Calculated properties

With PBEsol, we obtain for AsBr3Cl3MgRb (P1, no. 1) (remark: doubtful) an orientationally averaged effective hole mass (harmonic average) of 4.084 m0. With PBEsol, we obtain for Ba2H3In3Sn3Sr (R3, no. 146) an orientationally averaged effective hole mass (harmonic average) of 0.086 m0, a modulus of rigidity (Hill average) of 27.61 GPa, an E_Hill of 66.79 GPa, a highest zone-center phonon frequency of the computed cell of 1064 cm^-1, an energy relative to the composition-weighted average of BaInSnH and SrInSnH in their P3m1 forms of -0.141 meV/atom and a Poisson's ratio (Voigt–Reuss–Hill average) of 0.209. With mTASK, we obtain for BaF2MgS (P4mm, no. 99) (remark: doubtful) an orientationally averaged effective hole mass (harmonic average) of 0.900 m0. Calculations on Ca2SnTe3 (P-3m1) with LDA yield an orientationally averaged effective hole mass (harmonic average) of 0.320 m0. Calculations on Cu2LaO2Te2Y (P4mm, no. 99) with PBEsol yield an orientationally averaged effective hole mass (harmonic average) of 0.388 m0, a modulus of rigidity (Hill average) of 18.67 GPa, an E_Hill of 51.92 GPa, an elastic stiffness c11 of 161.0 GPa and an elastic stiffness c12 of 47.58 GPa. With r2SCAN, we obtain for calcium silver sulfide (CaAg2S2) (P-3m1, no. 164) an orientationally averaged effective hole mass (harmonic average) of 0.485 m0, a modulus of rigidity (Hill average) of 29.24 GPa, an E_Hill of 76.41 GPa, an elastic stiffness c11 of 105.9 GPa and an elastic stiffness c12 of 49.58 GPa. Calculations on aluminium niobate (AlNbO4) (F-43m, no. 216) with SOGGA11 (remark: doubtful) yield an orientationally averaged effective hole mass (harmonic average) of 2.552 m0. Calculations on AsBa3H3Mg3N2 (R3, no. 146) with LAK (remark: doubtful) yield an orientationally averaged effective hole mass (harmonic average) of 1.605 m0. Calculations on tin zinc selenide (SnZn4Se5) (I-4, no. 82) with AM05 yield an orientationally averaged effective hole mass (harmonic average) of 0.891 m0. With r2SCAN, we obtain for Sr2CaSnTe4 (P2/m) an orientationally averaged effective hole mass (harmonic average) of 0.793 m0. With TASK, we obtain for BrNSrZn (R-3m, no. 166) (remark: doubtful) an orientationally averaged effective hole mass (harmonic average) of 5.835 m0. With rev-vdW-DF2, we obtain for scandium thallium indium chloride (ScTl2InCl6) (R3, no. 146) an orientationally averaged effective hole mass (harmonic average) of 0.924 m0. Calculations on Ag2BrF4Na3 (Cm, no. 8) with HSE06 (remark: doubtful) yield an orientationally averaged effective hole mass (harmonic average) of 2.569 m0. Calculations on As2BrHSr4 (R-3m, no. 166) with TPSS yield an orientationally averaged effective hole mass (harmonic average) of 0.788 m0. With rev-vdW-DF2+U, we obtain for CaO6Sb2Ti (R3, no. 146) (remark: doubtful) an orientationally averaged effective hole mass (harmonic average) of 5.949 m0. With vdW-DF, we obtain for BaO5SiZr (C2/c, no. 15) an orientationally averaged effective hole mass (harmonic average) of 2.207 m0. With PBEsol, we obtain for Na2Ga2Se3Te (C2) an orientationally averaged effective hole mass (harmonic average) of 0.427 m0, a modulus of rigidity (Hill average) of 6.59 GPa, an E_Hill of 18.28 GPa, a Poisson's ratio (Voigt–Reuss–Hill average) of 0.386 and a longitudinal wave velocity of the polycrystalline aggregate of 2.935 km s⁻¹. With PBEsol, we obtain for magnesium cadmium mercury sulfide (Mg3Cd2HgS6) (P3m1, no. 156) an orientationally averaged effective hole mass (harmonic average) of 0.426 m0, a modulus of rigidity (Hill average) of 16.93 GPa, an E_Hill of 46.38 GPa, an elastic stiffness c11 of 83.96 GPa and an elastic stiffness c12 of 51.34 GPa. With TM, we obtain for scandium platinum phosphide (ScPtP) (F-43m, no. 216) (remark: doubtful: the gap is so narrow that the bands may be inverted) an orientationally averaged effective hole mass (harmonic average) of 0.127 m0. Calculations on GaAl4Sb5 (I-4m2) with LDA yield an orientationally averaged effective hole mass (harmonic average) of 0.164 m0. With r2SCAN, we obtain for potassium mercury indium selenide (KHg2InSe4) (I222, no. 23) an orientationally averaged effective hole mass (harmonic average) of 1.318 m0. Calculations on ordered Cs0.5Rb0.5PbI3 (Pmn2_1, no. 31) with PBEsol yield an orientationally averaged effective hole mass (harmonic average) of 0.757 m0, a modulus of rigidity (Hill average) of 6.38 GPa, an E_Hill of 16.52 GPa, a highest zone-center phonon frequency of the computed cell of 117.2 cm^-1, an energy relative to the composition-weighted average of CsPbI3 and RbPbI3 in their Pnma forms of -0.228 meV/atom and a Poisson's ratio (Voigt–Reuss–Hill average) of 0.295. Calculations on HfS5SeZr2 (Cm, no. 8) with r2SCAN+D3(BJ) yield an orientationally averaged effective hole mass (harmonic average) of 0.759 m0, a highest zone-center phonon frequency of the computed cell of 321.0 cm^-1 and an energy relative to the composition-weighted average of HfZr2Se6 and HfZr2S6 in their P-31m forms of 1.242 meV/atom. Calculations on yttrium silver sulfide (YAgS2) (C2, no. 5) with PBEsol yield an orientationally averaged effective hole mass (harmonic average) of 0.588 m0, a modulus of rigidity (Hill average) of 27.36 GPa, an E_Hill of 73.29 GPa, a Poisson's ratio (Voigt–Reuss–Hill average) of 0.339 and a longitudinal wave velocity of the polycrystalline aggregate of 4.696 km s⁻¹.